Relaxed structures from a DFT study of interstitial H near the interface of Hf0.5Zr0.5O2/SiO2 on Si(001)

They can include metastable forms and reference structures, such as a clean host or a free molecule. Learned potentials proposed many of the starting structures, and made any amorphous part.

A periodic cell (H5Hf17O130Si122Zr16, charge -1), relaxed in r2SCAN:
290
Lattice="10.8885 0 0 0 10.8885 0 1.0861 -0.355 38.0228" pbc="T T T"
O 2.85 2.741 0.174
O 8.306 8.128 0.225
Si 4.032 3.864 0.297
Si 9.461 9.273 0.27
Si 1.59 1.739 0.43
Si 2.001 7.046 0.383
Si 4.096 9.394 0.425
Si 7.201 6.972 0.505
Si 7.509 1.804 0.576
Si 9.179 3.586 0.612
Si 0.236 8.147 1.548
Si 2.821 0.058 1.624
Si 8.482 0.027 1.722
Si 5.671 2.787 1.661
Si 3.025 5.469 1.734
Si 5.625 8.198 1.746
Si 8.304 5.389 1.811
Si 0.094 2.769 1.863
Si 4.263 1.386 2.984
Si 9.776 6.802 3.008
Si 1.519 9.536 3.005
Si 7.024 9.581 3.049
Si 1.55 4.166 3.078
Si 4.333 6.814 3.138
Si 9.773 1.303 3.205
Si 6.917 4.11 3.169
Si 5.616 0.032 4.389
Si 2.914 2.745 4.383
Si 0.201 5.495 4.449
Si 2.898 8.197 4.395
Si 8.389 8.174 4.374
Si 8.335 2.712 4.451
Si 5.631 5.474 4.543
Si 0.243 10.841 4.5
Si 1.589 1.38 5.795
Si 6.962 1.37 5.79
Si 4.231 4.09 5.809
Si 9.716 4.099 5.784
Si 7.041 6.846 5.812
Si 1.551 6.854 5.791
Si 9.716 9.506 5.802
Si 4.268 9.552 5.771
Si 8.34 0.003 7.123
Si 5.613 2.737 7.144
Si 11.082 2.734 7.14
Si 2.887 5.478 7.144
Si 5.64 8.198 7.146
Si 2.93 0.026 7.166
Si 8.371 5.457 7.171
Si 11.071 8.165 7.17
Si 4.288 1.389 8.532
Si 9.691 1.37 8.485
Si 1.534 4.124 8.503
Si 6.972 4.092 8.504
Si 4.269 6.818 8.501
Si 9.719 6.816 8.546
Si 1.544 9.538 8.504
Si 7.002 9.555 8.515
Si 11.027 -0.015 9.837
Si 2.926 2.793 9.846
Si 5.665 0.035 9.878
Si 8.316 2.716 9.858
Si 11.064 5.448 9.898
Si 5.62 5.453 9.87
Si 2.92 8.189 9.862
Si 8.338 8.182 9.888
Si 1.528 1.39 11.081
Si 9.64 4.094 11.21
Si 1.55 6.832 11.224
Si 6.957 6.822 11.235
Si 4.32 9.546 11.203
Si 6.994 1.372 11.298
Si 4.287 4.114 11.283
Si 9.674 9.544 11.276
Si 2.932 0.095 12.408
Si 11.017 2.66 12.438
Si 2.929 5.526 12.608
Si 8.291 5.464 12.602
Si 5.643 8.19 12.636
Si 11.071 8.178 12.591
Si 8.293 -0.032 12.703
Si 5.646 2.742 12.675
Si 1.482 4.057 13.703
Si 1.63 9.618 13.749
Si 4.242 1.323 13.938
Si 9.742 1.33 13.938
Si 9.687 6.825 13.949
Si 6.959 4.133 14.073
Si 4.213 6.932 14.05
Si 6.958 9.493 14.16
Si 2.581 2.538 15.055
Si 10.898 5.192 15.082
Si 0.52 0.191 15.171
Si 8.685 2.966 15.212
Si 3.239 8.783 15.224
Si 5.053 10.412 15.251
Si 5.781 5.79 15.356
Si 8.19 7.864 15.473
O 1.526 1.408 15.586
O 9.813 4.08 15.674
O 7.01 6.781 15.775
H 0.816 5.826 16.146
O 3.002 3.377 16.377
O 8.143 2.18 16.536
H 5.333 -0.046 16.649
O 11.171 10.255 16.566
O 2.45 8.647 16.679
O 5.003 5.508 16.761
O 8.854 8.149 16.946
Si 1.245 9.353 17.542
O 6.453 3.676 17.759
Si 2.502 3.407 17.924
O 9.929 5.929 17.911
Si 7.779 2.773 18.009
O 0.996 4.05 18.015
Si 5.245 4.688 18.137
Si 9.727 7.518 18.183
O 11.185 8.221 18.186
O 2.441 1.901 18.455
O 9.165 3.493 18.499
O 3.775 4.164 18.628
Si 10.429 4.542 18.615
O 1.929 10.243 18.695
O 7.214 1.635 18.979
O 5.874 5.569 19.335
Si 2.074 0.747 19.517
O 8.972 7.734 19.614
O 6.619 10.121 19.951
O 9.071 0.413 20.179
Si 7.45 0.613 20.21
O 0.643 1.152 20.168
O 10.7 4.836 20.164
O 3.244 0.692 20.629
Si 6.387 5.22 20.843
Si 10.233 1.022 21.11
O 7.843 4.576 21.061
Si 9.279 8.039 21.2
Hf 6.04 8.825 21.32
O 10.537 8.944 21.378
O 5.309 4.173 21.491
O 6.421 6.692 21.532
O 7.098 1.234 21.651
O 3.264 5.768 21.749
Zr 9.747 4.505 21.824
O 4.191 8.216 21.774
H 1.529 -0.1 21.931
O 10.038 2.483 21.858
O 7.946 8.629 22.015
O 9.408 6.651 22.097
O 2.872 3.15 22.176
Si 3.91 4.372 22.245
O 1.617 7.764 22.22
Si 3.083 7.234 22.412
O 10.272 0.182 22.508
Hf 3.02 0.956 22.568
O 5.518 10.218 22.637
Zr 0.766 9.398 23.039
O 11.337 4.825 23.141
Zr 7.641 6.685 23.365
Hf 6.591 0.88 23.543
O 2.792 9.941 23.471
O 1.47 1.784 23.572
O 4.818 1.809 23.614
O 3.876 4.558 23.907
O 6.496 5.036 23.852
Hf 10.373 1.546 24.042
O 8.391 2.063 24.018
O 8.9 4.937 23.961
O 3.439 7.226 24.085
O 5.943 7.625 24.117
Hf 1.85 3.785 24.152
Zr 4.537 9.246 24.298
Zr 10.521 6.105 24.721
O 11.567 7.894 24.713
O 8.784 7.524 24.825
O 10.815 -0.212 24.867
O 6.373 10.186 24.941
Hf 5.067 5.931 25.022
Zr 7.546 3.674 25.08
O 3.841 0.248 25.339
O 11.036 3.099 25.297
O 1.452 5.489 25.449
O 6.599 1.718 25.563
Zr 4.558 2.187 25.735
O 2.698 2.972 25.882
O 5.621 4.044 26.006
Hf 2.192 7.333 26.052
O 3.791 8.714 26.199
O 6.767 6.29 26.36
O 3.798 6.017 26.569
O 9.857 6.043 26.628
O 8.703 9.787 26.593
Zr 6.909 -0.209 26.824
Hf 8.369 7.61 26.817
Hf 10.619 10.444 26.869
O 1.546 0.794 27.041
O 8.047 3.762 26.995
O 1.35 9.131 26.993
O 9.992 1.486 27.109
Zr 3.106 10.453 27.082
Hf 0.981 2.73 27.173
O 4.79 0.979 27.486
O 6.593 8.83 27.64
Zr 6.547 4.955 27.949
O 1.875 6.832 28.102
O 10.014 7.956 28.107
O 7.361 1.165 28.261
O 10.462 3.944 28.257
O 2.316 3.728 28.373
Hf 8.949 2.531 28.474
Zr 3.393 5.473 28.549
O 4.947 3.724 28.564
O 8.093 6.187 28.601
Hf 10.03 5.886 28.779
O 5.239 6.444 28.922
O 10.663 10.348 28.973
Zr 0.868 8.517 29.091
O 2.827 9.652 29.07
Zr 5.653 1.919 29.252
O 0.916 1.892 29.493
O 7.345 3.481 29.487
Hf 5.831 8.347 29.465
O 5.471 10.467 29.732
O 3.777 1.502 29.997
O 11.087 6.933 30.226
Hf 2.389 2.956 30.279
O 9.269 1.871 30.379
O 2.895 5.099 30.453
O 7.425 8.181 30.482
Zr 10.916 0.492 30.703
Hf 3.7 10.371 30.652
O 9.584 4.653 30.819
O 4.512 8.483 31.037
O 0.894 9.358 31.028
O 5.877 2.522 31.348
Zr 7.951 3.248 31.491
O 2.011 0.846 31.715
O 1.085 3.667 31.758
Si 10.609 4.491 32.041
Si 7.734 8.413 32.046
O 3.53 3.372 32.164
O 7.116 4.967 32.174
Hf 11.176 7.852 32.239
O 9.19 7.855 32.344
O 9.907 0.132 32.437
O 2.426 7.221 32.354
O 7.489 9.969 32.397
Si 4.864 2.607 32.613
Zr 2.537 5.178 32.55
O 11.249 5.802 32.725
O 7.81 1.722 32.767
O 3.269 9.84 32.829
O 6.536 7.612 32.894
Si 8.418 0.259 33.036
O 4.306 1.127 33.021
Si 2.793 0.476 33.105
O 4.765 5.95 33.063
Hf 4.094 7.951 33.052
O 9.792 3.591 33.166
Si 6.411 5.957 33.199
O 5.455 3.338 33.954
O 11.231 8.712 34.041
O 1.96 0.778 34.424
O 2.449 5.211 34.529
O 7.211 5.832 34.621
O 8.244 0.06 34.661
Si 10.002 3.439 34.815
O 3.44 7.627 34.931
O 11.525 2.885 35.176
O 8.813 2.509 35.363
O 3.498 2.557 35.447
O 9.661 4.909 35.39
O 9.283 7.464 35.362
Si 1.972 1.962 35.537
Si 5.123 2.82 35.473
Si 2.465 6.468 35.541
Si 10.78 8.14 35.463
O 6.207 1.596 35.642
Si 8.511 6.057 35.572
Si 7.817 1.254 35.656
O 11.848 6.993 35.867
O 5.441 3.828 36.724
O 10.813 9.235 36.704
O 1.87 1.276 37.009
O 2.891 5.887 37.009
O 7.885 5.991 37.077
O 8.159 0.792 37.162
H 5.829 9.612 37.238
H 10.76 3.659 37.312
O 4.095 7.907 37.984

A periodic cell (H5Hf17O130Si122Zr16, charge -1), relaxed in r2SCAN:
290
Lattice="10.8885 0 0 0 10.8885 0 1.0861 -0.355 38.0228" pbc="T T T"
O 2.864 2.726 0.16
O 8.328 8.108 0.221
Si 4.037 3.859 0.283
Si 9.467 9.27 0.266
Si 1.599 1.729 0.419
Si 2.013 7.045 0.379
Si 4.121 9.382 0.411
Si 7.211 6.965 0.504
Si 7.518 1.797 0.569
Si 9.196 3.574 0.601
Si 0.255 8.148 1.538
Si 2.843 0.048 1.604
Si 5.685 2.786 1.649
Si 8.495 0.02 1.715
Si 3.04 5.461 1.722
Si 5.646 8.193 1.744
Si 8.326 5.378 1.796
Si 0.113 2.761 1.855
Si 4.288 1.373 2.966
Si 9.803 6.79 2.991
Si 1.549 9.526 2.989
Si 7.05 9.569 3.044
Si 1.576 4.152 3.068
Si 4.359 6.798 3.125
Si 9.799 1.289 3.192
Si 6.944 4.098 3.155
Si 5.645 0.022 4.376
Si 2.945 2.73 4.368
Si 8.365 2.699 4.434
Si 0.232 5.485 4.435
Si 2.929 8.183 4.376
Si 8.422 8.16 4.361
Si 5.664 5.461 4.528
Si 0.278 10.829 4.483
Si 1.626 1.362 5.779
Si 7 1.354 5.773
Si 4.271 4.071 5.791
Si 9.752 4.082 5.766
Si 1.59 6.838 5.772
Si 7.078 6.828 5.796
Si 4.303 9.532 5.753
Si 9.758 9.49 5.784
Si 2.969 0.005 7.148
Si 8.385 -0.012 7.099
Si 0.233 2.717 7.12
Si 5.656 2.719 7.127
Si 2.933 5.464 7.121
Si 5.68 8.18 7.126
Si 8.413 5.438 7.153
Si 0.228 8.15 7.151
Si 4.337 1.361 8.508
Si 9.737 1.351 8.467
Si 1.585 4.104 8.472
Si 7.02 4.069 8.486
Si 4.318 6.795 8.484
Si 9.77 6.794 8.521
Si 1.591 9.515 8.491
Si 7.054 9.533 8.484
Si 5.724 0.007 9.848
Si 11.075 -0.034 9.818
Si 8.366 2.695 9.845
Si 2.979 2.77 9.81
Si 2.973 8.165 9.847
Si 5.674 5.429 9.853
Si 11.122 5.426 9.866
Si 8.392 8.162 9.855
Si 1.586 1.374 11.048
Si 9.707 4.077 11.182
Si 1.607 6.798 11.202
Si 7.027 6.797 11.206
Si 4.394 9.514 11.178
Si 7.045 1.339 11.277
Si 4.344 4.073 11.254
Si 9.719 9.521 11.25
Si 3.015 0.087 12.355
Si 11.078 2.641 12.41
Si 2.989 5.477 12.577
Si 8.375 5.455 12.575
Si 5.721 8.152 12.616
Si 11.123 8.153 12.552
Si 8.34 -0.062 12.688
Si 5.699 2.704 12.657
Si 1.546 4.02 13.69
Si 1.713 9.593 13.655
Si 4.295 1.286 13.935
Si 9.804 1.306 13.9
Si 9.759 6.817 13.947
Si 7.054 4.095 14.015
Si 4.31 6.848 14.006
Si 7.015 9.458 14.161
Si 0.588 0.143 15.082
Si 2.625 2.494 15.056
Si 10.974 5.175 15.066
Si 3.284 8.674 15.114
Si 8.766 2.948 15.186
Si 5.078 10.343 15.232
Si 5.893 5.713 15.325
Si 8.26 7.84 15.493
O 1.573 1.351 15.58
O 9.879 4.073 15.65
O 7.081 6.745 15.763
H 0.875 5.794 16.149
O 3.034 3.352 16.369
O 11.194 10.116 16.409
O 8.215 2.19 16.515
O 2.399 8.386 16.487
H 5.339 -0.13 16.639
O 5.188 5.309 16.73
O 8.896 8.107 16.988
Si 1.309 9.238 17.363
Si 2.582 3.386 17.93
Si 7.948 2.688 18.04
O 6.517 3.458 17.978
O 10.033 5.947 17.998
O 1.099 4.064 18.064
Si 5.361 4.573 18.159
Si 9.797 7.533 18.234
O 11.247 8.251 18.208
O 2.204 10.181 18.301
O 2.545 1.885 18.464
O 9.289 3.506 18.471
O 3.861 4.129 18.626
Si 10.534 4.545 18.663
O 7.7 1.441 18.987
Si 2.041 0.586 19.268
O 5.958 5.539 19.309
O 11.334 0.722 19.578
O 9.079 7.786 19.683
O 6.874 10.124 20.073
O 10.761 4.768 20.233
Si 7.698 0.627 20.384
O 2.955 0.392 20.578
O 9.242 0.429 20.811
Si 6.424 5.207 20.837
Si 10.726 1.139 21.06
O 7.88 4.57 21.07
H 1.263 2.011 21.194
Si 9.26 8.034 21.293
Hf 6.081 8.824 21.306
O 5.344 4.177 21.505
O 6.404 6.684 21.517
O 6.985 1.396 21.61
O 3.374 5.842 21.729
O 10.403 9.03 21.67
Zr 9.758 4.5 21.878
O 4.204 8.321 21.938
O 10.122 2.465 21.995
O 2.872 3.271 22.122
O 9.393 6.628 22.134
O 7.909 8.571 22.101
O 1.62 7.75 22.179
Si 3.951 4.428 22.257
O 11.35 0.332 22.378
Hf 2.665 1.187 22.376
Si 3.093 7.261 22.43
O 5.644 10.202 22.623
O 11.328 4.909 23.204
Zr 0.77 9.272 23.182
O 2.665 10.108 23.277
Zr 7.589 6.698 23.398
Hf 6.497 0.965 23.478
O 4.671 1.793 23.534
O 1.542 2 23.834
O 3.867 4.606 23.922
O 6.453 5.059 23.885
Hf 10.417 1.641 23.995
O 8.391 2.045 24.033
O 8.86 4.926 23.98
O 3.363 7.263 24.106
O 5.898 7.657 24.138
Zr 4.432 9.336 24.172
Hf 1.853 3.942 24.259
O 11.501 7.885 24.748
O 10.633 -0.183 24.786
Zr 10.422 6.078 24.813
O 8.743 7.509 24.869
O 6.186 10.267 24.966
Zr 7.492 3.664 25.096
Hf 5.044 5.989 25.072
O 3.665 0.284 25.3
O 10.919 3.175 25.34
O 6.492 1.793 25.484
Zr 4.445 2.187 25.642
O 1.378 5.533 25.567
O 2.66 3.086 25.991
O 5.558 4.077 26.039
Hf 2.158 7.376 26.108
O 3.713 8.781 26.136
O 6.702 6.323 26.394
O 3.75 6.073 26.598
O 8.625 9.792 26.59
O 9.764 6.03 26.699
Zr 6.813 -0.212 26.811
Hf 10.534 10.496 26.833
Hf 8.294 7.627 26.864
O 1.45 0.832 26.991
O 7.978 3.778 27.008
O 1.254 9.163 26.977
O 9.915 1.512 27.121
Zr 3.027 10.496 27.059
Hf 0.899 2.772 27.203
O 4.72 0.992 27.434
O 6.528 8.84 27.648
Zr 6.46 4.951 27.958
O 1.864 6.911 28.143
O 7.269 1.185 28.228
O 9.922 7.946 28.153
O 10.367 3.953 28.302
O 2.194 3.796 28.429
Hf 8.861 2.537 28.475
O 4.851 3.747 28.596
Zr 3.331 5.5 28.584
O 7.988 6.202 28.642
Hf 9.916 5.884 28.848
O 5.177 6.458 28.943
O 10.575 10.369 28.945
Zr 11.667 8.54 29.089
O 2.729 9.69 29.061
Zr 5.564 1.929 29.226
O 0.86 1.896 29.487
O 7.26 3.486 29.489
Hf 5.774 8.355 29.477
O 5.391 10.474 29.705
O 3.7 1.509 29.979
O 11.031 6.937 30.243
Hf 2.324 2.969 30.291
O 9.194 1.883 30.381
O 2.87 5.119 30.49
O 7.374 8.21 30.491
Hf 3.624 10.38 30.638
Zr 10.843 0.502 30.686
O 9.504 4.676 30.845
O 4.445 8.495 31.032
O 11.695 9.374 31.02
O 5.806 2.516 31.339
Zr 7.87 3.249 31.494
O 1.945 0.855 31.711
O 1.016 3.687 31.752
Si 10.541 4.504 32.057
Si 7.679 8.427 32.057
O 3.46 3.366 32.183
O 7.051 4.97 32.181
Hf 11.12 7.859 32.241
O 9.847 0.149 32.43
O 2.365 7.226 32.362
O 9.133 7.865 32.356
O 7.429 9.98 32.412
Si 4.801 2.6 32.611
Zr 2.475 5.183 32.563
O 11.186 5.811 32.745
O 7.745 1.731 32.778
O 3.19 9.839 32.818
O 6.478 7.621 32.896
Si 8.364 0.271 33.04
O 4.247 1.116 33.011
Si 2.729 0.477 33.097
O 4.711 5.959 33.079
Hf 4.036 7.959 33.05
O 9.74 3.589 33.178
Si 6.357 5.966 33.208
O 5.414 3.325 33.945
O 11.192 8.719 34.041
O 1.911 0.783 34.424
O 2.404 5.216 34.541
O 7.175 5.845 34.621
O 8.212 0.065 34.665
Si 9.964 3.441 34.825
O 3.393 7.64 34.933
O 11.489 2.887 35.182
O 8.776 2.513 35.38
O 3.465 2.559 35.444
O 9.626 4.914 35.395
O 9.25 7.472 35.365
Si 1.939 1.964 35.538
Si 5.091 2.816 35.468
Si 2.428 6.476 35.547
Si 10.747 8.147 35.465
O 6.174 1.592 35.648
Si 8.477 6.064 35.572
Si 7.784 1.253 35.664
O 11.811 6.999 35.877
O 5.424 3.833 36.708
O 10.793 9.247 36.699
O 1.857 1.274 37.009
O 2.871 5.892 37.008
O 7.861 5.996 37.08
O 8.137 0.782 37.166
H 5.858 9.592 37.222
H 10.78 3.652 37.304
O 4.124 7.889 37.973

A periodic cell (H5Hf17O130Si122Zr16, net moment 1 μB), relaxed in r2SCAN:
290
Lattice="10.8885 0 0 0 10.8885 0 1.0861 -0.355 38.0228" pbc="T T T"
O 2.854 2.741 0.151
O 8.322 8.122 0.208
Si 4.032 3.869 0.29
Si 9.462 9.282 0.266
Si 1.593 1.742 0.424
Si 2.012 7.063 0.385
Si 4.114 9.4 0.418
Si 7.208 6.978 0.507
Si 7.517 1.811 0.57
Si 9.192 3.592 0.604
Si 0.25 8.166 1.544
Si 2.837 0.065 1.615
Si 8.493 0.036 1.719
Si 5.682 2.799 1.653
Si 3.038 5.478 1.728
Si 5.643 8.21 1.748
Si 8.323 5.396 1.803
Si 0.109 2.781 1.86
Si 4.283 1.393 2.977
Si 9.798 6.81 3.001
Si 1.542 9.546 3.001
Si 1.571 4.173 3.077
Si 4.354 6.819 3.134
Si 7.045 9.588 3.051
Si 9.794 1.31 3.199
Si 6.938 4.117 3.162
Si 5.642 0.045 4.387
Si 8.361 2.722 4.446
Si 2.943 2.755 4.38
Si 0.229 5.509 4.446
Si 2.925 8.206 4.39
Si 8.418 8.184 4.372
Si 0.272 -0.034 4.496
Si 5.661 5.484 4.537
Si 1.622 1.389 5.793
Si 6.995 1.38 5.788
Si 4.268 4.098 5.806
Si 9.748 4.109 5.779
Si 1.584 6.864 5.789
Si 7.074 6.853 5.809
Si 9.751 9.516 5.799
Si 4.299 9.56 5.767
Si 8.38 0.016 7.118
Si 0.231 2.748 7.136
Si 5.655 2.75 7.145
Si 2.929 5.491 7.138
Si 5.679 8.21 7.141
Si 2.968 0.036 7.166
Si 8.41 5.469 7.169
Si 0.223 8.18 7.17
Si 4.332 1.4 8.528
Si 9.735 1.381 8.482
Si 1.581 4.135 8.495
Si 7.02 4.101 8.508
Si 4.313 6.827 8.498
Si 9.763 6.828 8.543
Si 1.588 9.548 8.509
Si 7.046 9.566 8.507
Si 11.076 0.004 9.839
Si 2.975 2.806 9.842
Si 5.716 0.047 9.87
Si 8.372 2.728 9.865
Si 5.669 5.466 9.87
Si 11.12 5.464 9.889
Si 2.971 8.197 9.865
Si 8.388 8.2 9.884
Si 1.582 1.407 11.085
Si 9.715 4.107 11.209
Si 1.605 6.836 11.228
Si 7.013 6.837 11.23
Si 4.378 9.557 11.199
Si 7.047 1.378 11.295
Si 4.338 4.123 11.281
Si 9.725 9.561 11.275
Si 2.993 0.108 12.402
Si 11.095 2.687 12.458
Si 2.987 5.53 12.618
Si 8.367 5.485 12.583
Si 5.707 8.21 12.635
Si 11.13 8.196 12.583
Si 8.349 -0.014 12.71
Si 5.699 2.748 12.669
Si 1.691 9.632 13.741
Si 1.568 4.06 13.757
Si 4.303 1.325 13.941
Si 9.802 1.358 13.939
Si 9.756 6.843 13.944
Si 7.042 4.142 14.035
Si 4.279 6.945 14.043
Si 7.024 9.504 14.172
Si 2.656 2.512 15.104
Si 10.966 5.221 15.091
Si 0.57 0.204 15.155
Si 8.757 3.004 15.214
Si 3.294 8.788 15.22
Si 5.878 5.792 15.299
Si 5.111 10.414 15.255
Si 8.264 7.87 15.48
O 1.586 1.393 15.641
O 9.87 4.126 15.698
O 7.083 6.785 15.785
H 0.86 5.862 16.172
O 3.128 3.258 16.474
O 11.187 10.244 16.536
O 8.217 2.244 16.555
H 5.378 -0.038 16.657
O 5.115 5.412 16.69
O 2.485 8.649 16.675
O 8.933 8.131 16.966
Si 1.293 9.392 17.513
O 6.538 3.634 17.935
Si 7.919 2.791 18.05
Si 2.639 3.429 18
O 10.075 5.976 18.021
O 1.121 4.036 18.064
Si 5.363 4.727 18.121
Si 9.805 7.564 18.223
O 11.241 8.314 18.264
O 9.294 3.535 18.53
O 2.014 10.35 18.601
O 3.881 4.276 18.662
Si 10.565 4.562 18.666
O 2.726 2.024 18.797
O 7.512 1.59 19.019
O 5.994 5.716 19.237
Si 2.061 0.757 19.563
O 9.012 7.809 19.644
O 11.434 1.25 19.894
O 6.636 10.205 20.028
O 10.846 4.81 20.231
Si 7.526 0.659 20.328
O 9.105 0.313 20.56
H 3.333 2.849 20.644
Si 6.486 5.353 20.743
O 2.898 0.495 20.908
O 7.938 4.71 21.001
Si 10.406 1.071 21.11
Si 9.216 8.097 21.237
O 5.421 4.307 21.395
Hf 6.001 8.933 21.368
O 6.434 6.809 21.464
O 10.424 9.045 21.539
O 3.203 3.053 21.585
O 3.29 5.793 21.626
O 7.043 1.358 21.688
Zr 9.807 4.558 21.846
O 10.077 2.481 21.918
O 4.17 8.259 21.95
Si 3.986 4.414 22.087
O 9.385 6.708 22.116
O 7.889 8.706 22.064
O 1.565 7.691 22.183
O 11.121 0.343 22.38
Si 3.039 7.194 22.403
O 5.331 10.384 22.623
Hf 3.175 0.952 22.843
Zr 0.692 9.233 23.151
O 11.348 4.849 23.257
Zr 7.585 6.699 23.336
O 2.583 9.943 23.344
Hf 6.618 0.987 23.603
O 1.731 2.096 23.571
O 4.804 1.933 23.656
O 3.749 4.45 23.719
O 6.438 5.085 23.77
O 8.86 4.912 23.884
Hf 10.534 1.597 23.989
O 8.54 1.879 24.105
O 3.344 7.125 24.075
O 5.878 7.644 24.084
Zr 4.477 9.215 24.203
Hf 1.835 3.957 24.474
O 11.478 7.838 24.723
O 10.746 -0.206 24.804
Zr 10.36 6.081 24.816
O 8.697 7.487 24.849
Zr 7.496 3.598 24.93
O 6.219 10.177 24.926
Hf 5.031 5.915 24.995
O 3.643 0.324 25.14
O 11.039 3.029 25.378
O 6.581 1.638 25.681
O 1.282 5.514 25.681
Zr 4.55 2.19 25.802
O 5.543 4.034 25.859
O 2.705 3.016 26.075
Hf 2.149 7.337 26.099
O 3.712 8.743 26.097
O 6.635 6.294 26.343
O 3.724 5.973 26.523
O 8.629 9.737 26.565
O 9.679 5.969 26.669
Zr 6.833 -0.233 26.808
Hf 10.522 10.436 26.848
Hf 8.246 7.59 26.866
O 1.251 9.102 26.948
O 1.454 0.765 26.978
O 7.887 3.675 26.971
Zr 3.019 10.458 27
O 9.917 1.445 27.169
Hf 0.902 2.683 27.335
O 4.707 0.827 27.427
O 6.513 8.79 27.641
Zr 6.472 4.878 27.879
O 1.942 6.908 28.144
O 9.93 7.887 28.117
O 7.269 1.074 28.32
O 10.333 3.917 28.288
Hf 8.803 2.503 28.444
O 4.88 3.596 28.405
O 2.19 3.776 28.469
Zr 3.348 5.466 28.578
O 7.952 6.169 28.607
Hf 9.88 5.846 28.854
O 5.174 6.392 28.908
O 10.583 10.314 28.942
O 2.74 9.686 28.983
Zr 11.681 8.495 29.079
Zr 5.58 1.853 29.279
O 0.894 1.854 29.446
O 7.236 3.456 29.496
Hf 5.75 8.307 29.469
O 5.382 10.442 29.749
O 3.7 1.48 29.979
O 11.04 6.901 30.212
Hf 2.335 2.94 30.332
O 9.229 1.887 30.358
O 2.959 5.058 30.491
O 7.351 8.172 30.477
Hf 3.587 10.337 30.617
Zr 10.835 0.482 30.674
O 9.492 4.69 30.828
O 4.392 8.444 30.99
O 11.746 9.348 30.996
O 5.783 2.517 31.339
Zr 7.872 3.243 31.492
O 1.932 0.858 31.704
O 1.001 3.699 31.72
Si 10.528 4.513 32.045
Si 7.673 8.4 32.041
O 3.431 3.326 32.224
O 7.046 4.952 32.181
Hf 11.127 7.855 32.246
O 9.138 7.849 32.313
O 9.836 0.106 32.396
O 2.363 7.204 32.352
O 7.423 9.951 32.399
Si 4.794 2.579 32.631
Zr 2.477 5.171 32.576
O 7.745 1.7 32.731
O 11.18 5.811 32.739
O 3.176 9.823 32.787
O 6.469 7.6 32.88
Si 8.357 0.243 33.026
O 4.253 1.086 33.008
Hf 4.034 7.945 33.045
Si 2.727 0.464 33.09
O 4.703 5.942 33.076
O 9.731 3.588 33.155
Si 6.35 5.946 33.212
O 5.42 3.31 33.949
O 11.179 8.718 34.029
O 1.912 0.77 34.417
O 2.402 5.214 34.54
O 8.207 0.061 34.649
O 7.168 5.838 34.62
Si 9.96 3.437 34.812
O 3.384 7.637 34.913
O 11.486 2.878 35.156
O 8.766 2.507 35.344
O 9.242 7.469 35.345
O 3.463 2.55 35.43
O 9.621 4.91 35.376
Si 1.936 1.956 35.534
Si 5.09 2.807 35.478
Si 10.736 8.148 35.463
O 6.173 1.58 35.646
Si 8.474 6.06 35.573
Si 2.421 6.478 35.55
Si 7.784 1.246 35.661
O 11.802 6.997 35.855
O 5.424 3.831 36.707
O 10.79 9.249 36.69
O 1.852 1.278 37.007
O 2.867 5.91 37.009
O 7.865 5.998 37.08
O 8.153 0.791 37.159
H 5.85 9.614 37.23
H 10.768 3.663 37.3
O 4.119 7.907 37.968
